Calculated properties

Cu [Fm$\bar{3}$m, No. 225], C_i-H_i defect pair, 108-site supercell, 2.73 Å apart, sharing 2 host neighbours, C beside 6 Cu, H beside 6 Cu
functional: RPBE on rescaled r²SCAN geometries
remark: not checked against measurements
binding energy (positive for attraction): -0.040 eV

one Zr atom on defect-free freestanding single-layer 1H-MoSe$_{2}$
functional: HSE06+rVV10 on r²SCAN+rVV10 geometries
remark: the same calculation in r2SCAN+rVV10 missed its lab check; a lower state that displaces an atom of the sheet isn't counted
binding strength at the deepest site, measured from the isolated atom (positive if bound): 4.09 eV

Ir [Fm$\bar{3}$m, No. 225], pair of substitutional titanium (replacing iridium) and interstitial carbon atoms, 108-site supercell, 4.31 Å apart, sharing 1 host neighbour, C beside 6 Ir
functional: r2SCAN
remark: not checked against measurements; the interaction reaches far, so further shells and periodic images may matter
binding energy (positive for attraction): 0.109 eV

Ta adatom on freestanding h-BN (monolayer) with a four-atom pore, made by removing one N and its three neighbours, with all 6 rim atoms replaced by O
functional: rev-vdW-DF2 on r²SCAN+rVV10 geometries
remark: the same calculation in r2SCAN+rVV10 missed its lab check
binding strength at the deepest site, measured from the isolated atom (positive if bound): 1.01 eV
saddle-point energy for permeation relative to the free atom: -0.40 eV
energy at the global minimum site vs. adatom on the pristine sheet: -0.35 eV
transition-state energy of through-layer migration, adatom on the pristine layer as reference: 0.26 eV

one Au atom on suspended single-layer 1H-TaS$_{2}$ with two vertically aligned S vacancies, one per face
functional: r²SCAN+rVV10 on rev-vdW-DF2 geometries
remark: this method missed its lab check; noisy, as this method makes the sheet falsely magnetic
binding strength at the deepest site, measured from the isolated atom (positive if bound): 4.42 eV
saddle-point energy for permeation relative to the free atom: -3.38 eV
energy at the global minimum site vs. adatom on the pristine sheet: -2.71 eV
transition-state energy of through-layer migration, adatom on the pristine layer as reference: -1.68 eV

individual Rh atom on a free-standing 1H-MoSe$_{2}$ membrane with a defect cut from its upper face by removing one Mo and three Se atoms bonded to it
functional: RPBE on r²SCAN+rVV10 geometries
remark: the same calculation in r2SCAN+rVV10 missed its lab check
binding strength at the deepest site, measured from the isolated atom (positive if bound): 5.76 eV
saddle-point energy for permeation relative to the free atom: -4.76 eV
energy at the global minimum site vs. adatom on the pristine sheet: -3.65 eV
transition-state energy of through-layer migration, adatom on the pristine layer as reference: -2.65 eV

Ag [Fm$\bar{3}$m, No. 225], substitutional Ga-In pair (both on Ag sites), 108-site supercell, 5.04 Å apart, on lattice sites 5.03 Å apart, sharing 2 host neighbours
functional: r2SCAN
remark: this method missed its lab check on indium's pairs in Cu and Ag
binding energy (positive for attraction): 0.006 eV

one Au atom on suspended single-layer 1H-NbS$_{2}$ with two vertically aligned S vacancies, one per face
functional: RPBE on rev-vdW-DF2 geometries
remark: the same calculation in r2SCAN+rVV10 missed its lab check
binding strength at the deepest site, measured from the isolated atom (positive if bound): 3.04 eV
saddle-point energy for permeation relative to the free atom: -1.45 eV
energy at the global minimum site vs. adatom on the pristine sheet: -1.90 eV
transition-state energy of through-layer migration, adatom on the pristine layer as reference: -0.32 eV

one Re atom on unsupported monolayer 1H-MoS$_{2}$ with a 21.8° tilt boundary of pentagon-heptagon pairs, Mo-Mo bonded
functional: rev-vdW-DF2 on r²SCAN+rVV10 geometries
remark: the same calculation in r2SCAN+rVV10 missed its lab check; a second code binds it more weakly
binding strength at the deepest site, measured from the isolated atom (positive if bound): 6.28 eV

single Mg atom on freestanding 1H-MoSe$_{2}$ monolayer with one Se vacancy in the top Se layer
functional: RPBE on r²SCAN+rVV10 geometries
remark: the same calculation in r2SCAN+rVV10 missed its lab check
binding strength at the deepest site, measured from the isolated atom (positive if bound): 1.14 eV
saddle-point energy for permeation relative to the free atom: 3.05 eV
energy at the global minimum site vs. adatom on the pristine sheet: -1.13 eV
transition-state energy of through-layer migration, adatom on the pristine layer as reference: 3.06 eV

Ir adatom on free-standing 1L 1H-MoSe$_{2}$ with one V_Mo point defect
functional: rev-vdW-DF2 on r²SCAN+rVV10 geometries
remark: the same calculation in r2SCAN+rVV10 missed its lab check
binding strength at the deepest site, measured from the isolated atom (positive if bound): 10.24 eV
saddle-point energy for permeation relative to the free atom: -5.87 eV
energy at the global minimum site vs. adatom on the pristine sheet: -7.09 eV
transition-state energy of through-layer migration, adatom on the pristine layer as reference: -2.71 eV

one Mg atom adsorbed on freestanding graphene with an SW defect
functional: r²SCAN+rVV10
remark: this method missed its lab check
binding strength at the deepest site, measured from the isolated atom (positive if bound): 0.17 eV
saddle-point energy for permeation relative to the free atom: 4.74 eV
formation energy at the most stable site, referenced to bulk Mg: 1.64 eV
energy relative to bulk Mg at the transition state for passing through: 6.55 eV
energy at the global minimum site vs. adatom on the pristine sheet: -0.03 eV
transition-state energy of through-layer migration, adatom on the pristine layer as reference: 4.88 eV